- amorphous multicomponent oxide with In, Ga and Zn cations in a mole ratio of 4:2:3, In atom (bonded to 4 O; 3.91 Å from the defect) at interstitial H (charge -1; as a hydroxyl; nearest metals Zn at 2.4 Å, Zn at 2.6 Å, Ga at 2.7 Å, In at 2.8 Å and In at 2.8 Å): LAK on r2SCAN geometries (remark: such values missed their lab check, which had only other elements; a learned potential made the glass; metals trap two of the electrons, and in HSE06 such forms are almost never as stable as charge +1) ¹¹⁵In C_Q -298 MHz
- Si<sub>2</sub> adsorbed on RhSi(011) (MnP type, b < a < c setting) with Si termination: rev-vdW-DF2 (remark: this method missed its lab check) formation energy ΔE<sub>f</sub> with respect to gaseous SiH<sub>4</sub> and H<sub>2</sub> -0.69 eV
- polar orthorhombic ZrO<sub>2</sub>, chlorine interstitial (Cl<sub>i</sub>): DD-RSH-CAM (remark: the guest may have taken a host atom's site; this charge state isn't settled) d<sub>NN</sub>(Cl–Zr) at q = +2 2.41 Å
- amorphous In-Ga oxide (In:Ga = 1:5), O vacancy (charge +1; the missing O was bonded to 3 Ga; nearest metals Ga at 1.7 Å, Ga at 2.7 Å, Ga at 2.7 Å, Ga at 3.2 Å and Ga at 3.3 Å): HSE06 on r2SCAN geometries (remark: not checked against measurements; a learned potential made the glass; this form is never the stable one in HSE06) overall ESR hyperfine broadening from In, Ga and H nuclei (standard deviation σ) 167.8 mT, square root of the second central moment of the full EPR spectrum due to In, Ga and H hyperfine interactions without the nucleus contributing most 22.8 mT, participation ratio (PR) of the spin density as a fraction of a roughly 180-atom cell 0.018
- layer of adsorbed NH<sub>3</sub> on Si-terminated HfSi(210) (lattice parameters b < c < a), cell cross-section 1.07 nm^2: r2SCAN+rVV10//rev-vdW-DF2 (remark: not checked against measurements) average binding energy per adsorbate at 0.9 per nm², with negative meaning bound -1.43 eV, average binding energy per adsorbate at 1.9 per nm², with negative meaning bound -1.36 eV, average binding energy per adsorbate at 2.8 per nm², with negative meaning bound -1.29 eV, average binding energy per adsorbate at 3.7 per nm², with negative meaning bound -1.23 eV, average binding energy per adsorbate at 4.7 per nm², with negative meaning bound -1.06 eV, average binding energy per adsorbate at 5.6 per nm², with negative meaning bound -0.94 eV
- tetragonal ZrSiTe [P4/nmm], r2SCAN lattice parameters and atomic positions: PBEsol + Boltzmann transport with a constant mean free path (remark: not checked against measurements; without dispersion, so weakly bound layers or chains may lie too far apart) three-axis average of the transverse orbital MR at a field-mean free path product of 100 T nm 2.8 %, three-axis average of the transverse orbital MR at a field-mean free path product of 1000 T nm 100 %, longitudinal orbital magnetoresistance Δρ/ρ at Bℓ = 100 T nm, averaged over three axes 2.4 %, longitudinal orbital magnetoresistance Δρ/ρ at Bℓ = 1000 T nm, averaged over three axes 60 %
- interstitial H near the interface of SiO2 on the polar faces of Al0.25Ga0.75N, 4.8 Å into the Al0.25Ga0.75N from interface 2, the N face, (000-1), of Al0.25Ga0.75N against SiO2, bonded to 1 N at charge +1, bonded to 2 Al + 1 Ga at charge -1: HSE (remark: one site in one model; this method missed its lab check) isotropic 1H hyperfine splitting constant of the atom bearing the most spin density, in the 0 charge state 1164.3 MHz
- amorphous form of Ga<sub>2</sub>O<sub>3</sub>, O atom (of those within 4 Å) whose 1s level changes most at an O vacancy (charge +2): r2SCAN with a full core hole (remark: such values missed their lab check; a learned potential made the glass; some sites aren't minima in HSE06; some sites include a lasting rearrangement of the glass) arithmetic mean of the oxygen K-edge onsets of 16 sites (defined at 0.25 Mb, 1 eV spectral broadening, energy axis calibrated with the measured ZnO peak) 532.76 eV, lowest O K-edge XAS onset energy among 16 sites (at a cross section of 0.25 Mb, broadened by 1 eV, aligned to the experimental ZnO peak) 532.16 eV, maximum O K-edge absorption onset over 16 sites (cross-section threshold 0.25 Mb, 1 eV broadening, calibrated to the measured ZnO peak) 533.29 eV, site-to-site variation in the oxygen K-edge onset (1σ, 16 sites) 0.31 eV, centre of gravity of the oxygen K-edge absorption spectrum over 528–548 eV, with 1 eV broadening and calibration to the measured peak of ZnO, averaged across 16 sites 538.84 eV, centre of gravity of the oxygen K-edge X-ray absorption from 528 to 548 eV, with 1 eV broadening and the energy scale set by the measured ZnO peak, smallest of 16 site values 538.48 eV
- isolated Mo atom on a suspended pristine 1H-MoTe<sub>2</sub> monolayer: RPBE on r2SCAN+rVV10 geometries (remark: not checked against measurements; assumes that the spin changes freely) out-of-plane migration barrier through the layer, starting at the deepest site 3.64 eV
- gaseous Zr2F8 in the saturated vapor over solid ZrF4, framework structure, space group P42/m, 8 formula units per primitive cell: r2SCAN+rVV10//rev-vdW-DF2 (remark: the same calculation in rev-vdW-DF2 missed its lab check on differences between like compounds; melting and decomposition are ignored) mole fraction in the saturated vapor at a total pressure of 1 Torr 0.00036
- zinc-blende GeSi [F-43m], Na on Ge's site: r²SCAN d<sub>NN</sub>(Na–Si) at q = -1 2.71 Å, Na dopant offset from the lattice site at q = -1 1.23 Å, d<sub>NN</sub>(Na–Si) at q = -2 2.68 Å, Na dopant offset from the lattice site at q = -2 1.20 Å
- TS3 for Si–O cleavage by HF in the SiO<sub>2</sub> cluster model SiF<sub>3</sub>-OSi(OH)<sub>2</sub>F in aqueous solution, 3 further explicit waters, etchant at 1 mol/L, associative path; at this point: H transfer: B3LYP-D4/C-PCM internuclear distance of the scissile Si–O bond to the leaving group 1.883 Å, unsigned wavenumber of the imaginary mode 231 cm^-1
- amorphous multicomponent oxide with In, Ga and Zn cations in a mole ratio of 1:1:2, O atom (bonded to 1 Ga and 2 Zn; 3.55 Å from the defect) at an O vacancy holding one H (charge -1; as H on metal; the missing O was bonded to 1 In and 2 Zn; nearest metals Zn at 1.6 Å, Zn at 1.9 Å, In at 2.0 Å, Zn at 3.0 Å and Zn at 3.1 Å): LAK on r2SCAN geometries (remark: such values missed their lab check; a learned potential made the glass; it may ionize in a larger cell; metals trap two of the electrons, and in HSE06 such forms are almost never as stable as charge +1; the sign means little, as η is near 1) C_Q(¹⁷O) -4.05 MHz
- cubic HfN [Fm-3m], H bound to the Hf vacancy: PBEsol on rescaled r2SCAN geometries (remark: not checked against measurements) log₁₀ c<sub>v</sub> for 50% H trapping at 100 °C (c<sub>v</sub> in vacancies per host atom) -8.6, log₁₀ c<sub>v</sub> for 50% H trapping at 400 °C (c<sub>v</sub> in vacancies per host atom) -5.2, log₁₀ c<sub>v</sub> for 50% H trapping at 800 °C (c<sub>v</sub> in vacancies per host atom) -3.7
- isolated S⁰–Te⁰ atom pair, lowest unrestricted SCF solution located: scalar-relativistic r2SCAN twice the total spin projection (2S_z) at 0.25 Å 0.00, twice the total spin projection (2S_z) at 0.3 Å 2, twice the total spin projection (2S_z) at 0.45 Å 2, twice the total spin projection (2S_z) at 0.5 Å 4, twice the total spin projection (2S_z) at 0.6 Å 2, twice the total spin projection (2S_z) at 0.7 Å 2
- H-covered Ge(111), reaction AsH3(g) + H* → AsH2* + H2(g) (exchange with a surface group; the two bonds swap partners) at a surface Ge atom, periodic surface cell, 1.25 nm²: r2SCAN+rVV10 (remark: not checked against measurements) reactant adsorption energy (negative if bound) -0.14 eV, energy change on going from the separated reactants to the separated products -0.54 eV, reaction energy excluding product desorption (separated reactants to adsorbed products) -0.56 eV, E<sub>des</sub> of the gaseous product 0.02 eV
- the aqueous oxidation of the In-As bond of InCl2(H2O)-AsH2 (a cluster model of InAs) by Br2, 3 further explicit waters, etchant at 1 mol/L, one-step oxidation: LC-ωPBE-D3(BJ)/SMD//B3LYP-D4 (remark: this method missed its lab check; the change with temperature is unreliable; rough, as its top isn't a saddle; the metal has fewer neighbors than in many solids, so may react far more easily than its film; the metal may hold too few waters; ωB97M-V's barriers on metals are below measured ones) per-bond log10 TST rate (rate in s⁻¹) for 1 M etchant at T = 80 °C 9.4
- 4H-SiC/SiO<sub>2</sub> heterostructure formed on the polar faces, O atom (bonded to 2 Si at 1.62 Å with an angle of 166°; 2.3 Å from the defect's centre; 1.8 Å into the amorphous SiO2 from the interface at the C face (000-1) of 4H-SiC) at interstitial H (charge 0; spin moment 1 μB; 0.3 Å into the amorphous SiO2 from the interface at the C face (000-1) of 4H-SiC) in a stack: HSE (remark: one small model of the interface) IAO-derived net atomic charge q(O) in the ground state -0.91 e
- the gas-phase dissociative ionization e⁻ + SiMe3(OPh) → SiMe3 + OPh⁺ + 2 e⁻: ωB97M-V//ωB97X-D3(BJ) (remark: not checked against measurements) thermochemical reaction threshold ΔE(0 K) 12.97 eV
- α-cristobalite SiO2(101) with 4.9 single silanols per nm², C atom (in C9H17HfN2O3; bonded to H, O and 2 C; one of 2 alike) of the adsorbed product of the step O-Hf(C5H5)(NMe2)2* + O3 → O-Hf(NMe2)2(C5H5O3)* (earlier: HfCp(NMe2)3 binds at O-H and loses NMe2 as HNMe2), coverage 0.61 per nm²: r2SCAN ΔSCF on r2SCAN+rVV10 geometries (remark: its lab check passed, but had no case like this; the product may have lower forms) C 1s XPS peak position on a binding-energy scale zeroed at the adsorbate-free surface's vacuum level and calibrated with one measured line 291.56 eV
- an isolated pair of neutral La and Hg atoms, lowest electronic state found: scalar-relativistic r2SCAN ΔE from the lowest to the next-lowest electronic configuration found at R = 0.6 Å 0.16 eV, ΔE from the lowest to the next-lowest electronic configuration found at R = 0.7 Å 0.42 eV, ΔE from the lowest to the next-lowest electronic configuration found at R = 0.8 Å 0.03 eV, ΔE from the lowest to the next-lowest electronic configuration found at R = 0.9 Å 0.07 eV, ΔE from the lowest to the next-lowest electronic configuration found at R = 1 Å 0.26 eV, ΔE from the lowest to the next-lowest electronic configuration found at R = 1.1 Å 0.18 eV
- wurtzite-type GaN with boron substituted on 4.17% of the cation sites, (0001) film, +2% biaxial strain, one Ga<sub>46</sub>B<sub>2</sub>N<sub>48</sub> SQS, single-domain: r²SCAN (remark: not checked against measurements) elastic constant C<sub>11</sub> 332 GPa, elastic constant C<sub>12</sub> 103 GPa, elastic constant C<sub>13</sub> 89 GPa, elastic constant C<sub>33</sub> 370 GPa, elastic constant C<sub>44</sub> 103 GPa
- HfF<sub>4</sub>(100) with one added HfF<sub>4</sub> unit, reaction Hf* + 4 F* + Zn(C2H5)2(g) → HfF3(C2H5)(g) + ZnF(C2H5)(g) at the added Hf atom (originally bonded to 6 F), 1.52 nm^2 surface supercell: RPBE//r2SCAN+rVV10 (remark: r2SCAN+rVV10 missed its lab check on which materials etch) overall reaction energy per atom removed 0.91 eV
- hydroxylated α-Al<sub>2</sub>O<sub>3</sub>(0001) surface with 15.3 bridging OH groups per nm², band of the symmetric C-H stretch of CH3 bonded to O (3 modes per cell) at the reacting site after the step O-H* + Hf(OMe)4 → O-Hf(OMe)3* + MeOH, supercell cross-section 1.4 nm²: rev-vdW-DF2 (remark: such values missed their lab check in r2SCAN+rVV10; the product may have lower forms) intensity-weighted centroid of the harmonic frequencies 2859 cm^-1
- elementary step *CH + *O → *C + *OH over Co(0001): rev-vdW-DF2 (remark: this method missed its lab check) reaction barrier referenced to the separately adsorbed reactants 1.62 eV
- rutile TiO<sub>2</sub> with 1 Ba_Ti and 2 H_i per 8-f.u. cell, Cm symmetry, lowest in energy of the configurations tested, zero-stress cell, axes as in ideal rutile (a ≤ b), single domain at constant strain and 0 K: LDA (remark: the same calculation in r2SCAN+rVV10 missed its lab check; the rutile cell is partly reconstructed; undoped rutile TiO2 comes out much too soft) mean static relative permittivity 31.7, static dielectric constant along a 30.0, static dielectric constant along b 34.2, c-axis static dielectric constant 31.0
- hexagonal Ru<sub>3</sub>LaB<sub>2</sub> [P6/mmm], r2SCAN lattice parameters and atomic positions: PBEsol + Boltzmann transport with a constant mean free path (remark: the same calculation in r2SCAN missed its lab check) ordinary R<sub>H</sub> at 295 K (H ∥ a, low-field limit, negative if electron-like) 1.11 ×10⁻¹⁰ m³/C, ordinary Hall resistivity per unit field ρ<sub>H</sub>/B at 295 K for weak B along c (negative for electron-like conduction) 0.489 ×10⁻¹⁰ m³/C, 295 K ordinary Hall coeff. (low field, avg. over directions, − for electrons, + for holes) 0.902 ×10⁻¹⁰ m³/C
- MoP [P-6m2], free-standing 0.63 nm diameter [10-10] nanowire, 12 atoms per repeat, as Mo6P6, 300 K, current along the wire: PBEsol + non-self-consistent spin-orbit coupling on rescaled r2SCAN geometries (remark: not checked against measurements; partly reconstructed from the ideal cut; gapped, so only thermal carriers conduct and the value is very unsure) conductance in the ballistic limit 1.31 G₀, ballistic conductance per unit area 0.333 ×10¹⁵ S/m², ballistic conductance per area normalized to the bulk value 0.537, conductivity relative to bulk at the same constant relaxation time 0.260
- β-Si<sub>3</sub>N<sub>4</sub>, carbon–hydrogen complex (C<sub>Si</sub>–H<sub>i</sub>), charge +1, C1 symmetry, local vibrational mode: the highest of 5, mainly a stretch of N-H: r²SCAN deuterium isotopic shift Δν in the harmonic approximation (D substituted for the defect H) -979.5 cm^-1, harmonic H/D frequency ratio with the defect's H replaced by D 1.373, isotopic shift in harmonic frequency on replacing ¹⁴N with ¹⁵N at a site 1.00 Å from the defect's H -7.1 cm^-1
- ZrNi2Al5 [I4/mmm], r2SCAN structure: r2SCAN + SOC Sharvin conductance per unit area through the (001) plane 0.299 ×10¹⁵ S/m², Sharvin conductance per unit area through the (100) plane 0.513 ×10¹⁵ S/m², Sharvin conductance per unit area through the (110) plane 0.520 ×10¹⁵ S/m², Sharvin conductance per unit area through the (101) plane 0.500 ×10¹⁵ S/m², Sharvin conductance per unit area through the (111) plane 0.513 ×10¹⁵ S/m²
- reaction Ta((CH3)3CN)(N(CH3)2)* → Ta(N(CH3)2)* + (CH3)3CN* on Al-terminated Al3Ta(110): RPBE//rev-vdW-DF2 intrinsic activation energy of the surface step, from the adsorbed reactant 1.73 eV
- ZrN [Fm-3m], interstitial Cl, most stable site, Cl takes a site of N and pushes that atom out, Cl next to 4 N and 6 Zr, host N displaced off the lattice sites: r²SCAN Bader charge on Cl -0.92 e, volume of the Cl atom's Bader basin 15.8 Å³